First-principles data

Compound & System & Functional & Remark & Result \\
\hline
isolated neutral Ga–Xe diatomic system & lowest electronic state found & scalar-relativistic r2SCAN & - & E$_{HOMO}$ at R = 0.3 Å -1.99 eV; E$_{HOMO}$ at R = 0.35 Å -1.93 eV; E$_{HOMO}$ at R = 0.4 Å -1.29 eV; E$_{HOMO}$ at R = 0.45 Å -3.29 eV; E$_{HOMO}$ at R = 0.5 Å -3.89 eV; E$_{HOMO}$ at R = 0.6 Å -3.07 eV \\
adsorption of NH$_{3}$ on fluorinated anatase TiO$_{2}$(101) bearing 5.2 terminal and 5.2 bridging F per nm² & coverage 0.86 per nm², intact & RPA@PBEsol//r2SCAN+rVV10 & not checked against measurements & adsorbate binding energy E$_{b}$ (more negative = stronger binding) -0.67 eV \\
F-terminated Si$_{0.5}$Ge$_{0.5}$(100)-(2×1) surface with one F per dimer atom & etch step (*Si)2(*SiF)GeF + F(g) → (*Si)2GeF2 + *SiF• (F• breaking the Ge-Si dimer bond, from the Ge side), at a site where one Ge atom starts bonded to F at 1.74, Si at 2.40, Si at 2.41, Si at 2.46 Å, 1.22 nm² cell & rev-vdW-DF2//r2SCAN+rVV10 & not checked against measurements; one random arrangement of the alloy & reaction energy from the separated reactants to the product -3.34 eV \\
HfI$_{4}$ adsorbed on the amorphous Al$_{2}$O$_{3}$ surface carrying 7.2 OH per square nanometre & coverage 0.90 per nm², intact & r2SCAN+rVV10 & one small patch, and a learned potential made the glass; the surface is metastable, as it has a lower form; a bond of the surface opens & E$_{def}$,surf 1.73 eV; energy cost of distorting the adsorbate from its free geometry to its adsorbed geometry 2.85 eV; interaction energy between the distorted adsorbate and distorted surface -6.93 eV; E$_{ads}$,nl (nonlocal dispersion part of the adsorption energy) -0.77 eV; change in zero-point energy upon adsorption 0.02 eV; top harmonic vibrational wavenumber of the adsorbate 165 cm-1 \\